When cubic Zn3CoBa [Pm-3m, no. 221] is calculated with PBEsol, the density of electronic states g(E) within roughly 0.2 eV on either side of the Fermi level is 0.505 states/eV per atom.
We ran HSE06+D3 on monoclinic C7H7NO2Te4 [P2_1/c, no. 14] and found that its calculated lowest direct bandgap is 1.538 eV and its directionally averaged hole effective mass (harmonic mean) is 1.267 m0.